DFT results

Task: estimate the hybrid DFT (HSE06) result for a phosphorus atom occupying a silicon lattice site in y-O₇Si₂Y₂ (site 2e at 0.71 0.25 0.13).
Answer: (+/-) level relative to the valence band maximum 4.84 eV and (+/-) level's depth below the conduction band minimum 2.23 eV

Q: What does DFT (r2SCAN) give for the OSc₂Zr (100) surface (space group Cmmm, #65) (OSc2Zr termination above OSc2Zr)?
A: The γ_surf is 1.3 J/m2.

Q: What does DFT (r2SCAN) give for CaCu2O4 (space group I41/a)?
A: The volume is 11 Å3/atom.

Task: estimate the DFT (r2SCAN) result for a small hole polaron in Al₂F₂GeO₄ (space group Pnma, #62).
Answer: polaron binding energy 0.92 eV, height of the level above the top of the valence band 2.44 eV, structural distortion energy ΔE_dist 1.52 eV and hopping barrier 0.41 eV

Q: What does DFT (r2SCAN) give for the (001) surface of SrPdIn (space group Pnma) (ending in In over Pd)?
A: The tensile surface stress τ averaged over in-plane directions is 0.2 N/m.

Q: What does DFT (r2SCAN) give for the (001) surface of Zn3Mn3O8 (space group C2/m) (ending in half a plane of Mn over Zn)?
A: The local magnetic moment of the topmost Mn atoms is 3.77 Bohr magnetons.

Q: What does hybrid DFT (HSE06) give for the AgF₁₀Sr₄ (011̄5) surface (space group R3̄m, #166) (5 F termination above Sr₄Ag, from the bulk band edges)?
A: The electron affinity (EA) is 5.5 eV.

Q: What does r2SCAN+rVV10 give for the (01-12) surface of Sb8Te3 (space group R-3m) (ending in Sb over Sb and Te)?
A: The average surface energy is 0.51 J/m2 and the mean surface stress (fxx + fyy)/2 (tension positive) is 1.0 N/m.

Q: What does DFT (r2SCAN) give for the Mo₆Se₈Sn Chevrel phase (011̄2) surface (Se termination above half a layer of Se and Mo)?
A: The Se surface-atom displacement along the outward normal, referenced to the slab center is 0.10 Å.

Q: What does hybrid DFT (HSE06) give for Li migration by the interstitial mechanism in Y2O3 (bixbyite, charge +1) (remark: this method missed its lab check)?
A: The migration energy barrier for 3D percolation is 0.87 eV.

Task: estimate the DFT (r2SCAN) result for the InNbO₄ (001) surface (space group P2/c, #13) (O termination above O and InNb, from the bulk band edges).
Answer: ionization energy 7.4 eV

Task: estimate the hybrid DFT (HSE06) result for At₂BrGd (space group C2/m, #12).
Answer: calculated monolayer bandgap Eg 3.61 eV

Task: estimate the DFT (r2SCAN) result for Mg on Al's site next to a vacancy of N in wurtzite AlN (space group P63mc).
Answer: complex binding energy for (Mg(Al)–V(N)) (q = +2) formed from Mg(Al) (q = -1) + V(N) (q = +3) (> 0 is attractive) 2.11 eV, complex binding energy for (Mg(Al)–V(N)) (q = +1) formed from Mg(Al) (q = -1) + V(N) (q = +2) (> 0 is attractive) 1.73 eV, complex binding energy for (Mg(Al)–V(N)) (q = 0) formed from Mg(Al) (q = -1) + V(N) (q = +1) (> 0 is attractive) 1.19 eV, complex binding energy for (Mg(Al)–V(N)) (q = -1) formed from Mg(Al) (q = -1) + V(N) (q = 0) (> 0 is attractive) 0.57 eV and complex binding energy for (Mg(Al)–V(N)) (q = -2) formed from Mg(Al) (q = -1) + V(N) (q = -1) (> 0 is attractive) -0.06 eV

Task: estimate the hybrid DFT (HSE06) result for a complex of a lanthanum atom occupying a zirconium lattice site and a lanthanum atom occupying a zirconium lattice site in monoclinic O₂Zr (remark: the host may rearrange around La_Zr–La_Zr(+2)).
Answer: metastable (2+/+) level relative to the valence band maximum 0.40 eV and metastable (2+/+) level's depth below the conduction band minimum 4.80 eV

Task: estimate the DFT (r2SCAN) result for the Nb₂O₇Ti (010) surface (space group Cm, #8) (Nb2O7Ti termination above Nb2O7Ti).
Answer: γ_surf 1.0 J/m2

Task: estimate the r2SCAN+rVV10 with HSE06 band edges result for the sodium vacancy in AuNa₂Sb (space group Cmcm, #63) (in the growth that favours it most).
Answer: midgap formation energy 0.84 eV

Task: estimate the hybrid DFT (HSE06) result for the F₄ORe (001) surface (space group C2/c, #15) (F (out of ReF₂) termination above O, F, Re, 2 F, F, F, ReF (out of ReF₂), F, O, O, F, ReF₂, O, F, F, Re, F, 2 F, 2 F, F, Re, F, F, O, ReF₂ and F, from the bulk band edges).
Answer: electron affinity (EA) 5.0 eV

Q: What does DFT (r2SCAN) give for the (010) surface of IrPdB (space group Fdd2) (ending in B over IrPd)?
A: The tensile surface stress τ averaged over in-plane directions is 1.7 N/m.

Q: What does hybrid DFT (HSE06) give for a vanadium atom occupying a hafnium lattice site in Ba₂Hf₃O₈ (space group C2/m, #12) (site 4h at 0 0.26 0.5)?
A: The (+/0) level relative to the valence band maximum is 2.39 eV, the (+/0) level's depth below the conduction band minimum is 3.31 eV, the (0/-) level relative to the valence band maximum is 3.39 eV, the (0/-) level's depth below the conduction band minimum is 2.32 eV, the (-/2-) level relative to the valence band maximum is 4.56 eV and the (-/2-) level's depth below the conduction band minimum is 1.14 eV.

Q: What does r2SCAN+rVV10 give for the Ba₄Cl₂N₄W (101) surface (space group P2₁/m, #11) (Cl (out of BaCl) termination above half a layer of Ba, Ba (out of BaCl) and BaN₂Cl)?
A: The γ_surf is 0.6 J/m2.

Q: What does DFT (r2SCAN) give for the P₂Ru₂Y (101) surface (space group I4/mmm, #139) (P termination above Ru)?
A: The γ_surf is 1.8 J/m2.

Task: estimate the r2SCAN with HSE06 band edges result for a tin atom occupying a bismuth lattice site in Ba₂BiLaO₆ (space group C2/m, #12) (in the growth that favours it most).
Answer: defect formation energy at the valence band maximum (q = +1) 0.43 eV, defect formation energy at the valence band maximum (q = 0) 1.33 eV and defect formation energy at the valence band maximum (q = -1) 2.45 eV

Q: What does r2SCAN with HSE06 band edges give for interstitial Mg in Mg5ZnO6 (space group C2/m) (remark: further charges may be stable)?
A: The number of unpaired electrons (q = +2) is 0.00 and the number of unpaired electrons (q = +1) is 1.

Q: What does r2SCAN with HSE06 band edges give for the copper vacancy in CuFSrTe (space group P4/nmm, #129) (in the growth that favours it most)?
A: The midgap formation energy is -0.72 eV.